Computed values

## InBiS (C2/m)
PET-OMat-S+D3(BJ) (machine-learned potential) results
remark: without LO-TO splitting
highest phonon wavenumber at q = 0 (without LO–TO splitting): 252 cm-1

## Ir2CoNi (I-4m2)
PBEsol results
remark: without LO-TO splitting
highest phonon wavenumber at q = 0 (without LO–TO splitting): 257 cm-1

## WRuB4 (P-6m2)
PBEsol results
remark: without LO-TO splitting
highest phonon wavenumber at q = 0 (without LO–TO splitting): 760 cm-1

## Fe6Co (I4/mmm)
EAM (force field) results
remark: without LO-TO splitting
highest phonon wavenumber at q = 0 (without LO–TO splitting): 279 cm-1

## Au5In2 (C2/c)
SevenNet-0 (machine-learned potential) results
remark: without LO-TO splitting
highest phonon wavenumber at q = 0 (without LO–TO splitting): 141 cm-1

## GaAl2P2Sb (Cm)
PBEsol results
remark: without LO-TO splitting
highest phonon wavenumber at q = 0 (without LO–TO splitting): 434 cm-1

## Cu5Al2Si (I4/mmm)
MACE-MPA-0 (machine-learned potential) results
remark: without LO-TO splitting
highest phonon wavenumber at q = 0 (without LO–TO splitting): 366 cm-1

## TiCoAl (Cmcm)
PBEsol results
remark: without LO-TO splitting
highest phonon wavenumber at q = 0 (without LO–TO splitting): 370 cm-1

## MnNi2Ga3 (P4/mmm)
PET-OMat-S (machine-learned potential) results
remark: without LO-TO splitting
highest phonon wavenumber at q = 0 (without LO–TO splitting): 243 cm-1

## W2IrPt (P4/mmm)
PBEsol results
remark: without LO-TO splitting
highest phonon wavenumber at q = 0 (without LO–TO splitting): 194 cm-1

## LaHfSbO6 (P312)
SevenNet-l3i5 (machine-learned potential) results
remark: without LO-TO splitting
highest phonon wavenumber at q = 0 (without LO–TO splitting): 627 cm-1

## V3W2Al (P4/mmm)
PET-OMat-S (machine-learned potential) results
remark: without LO-TO splitting
highest phonon wavenumber at q = 0 (without LO–TO splitting): 333 cm-1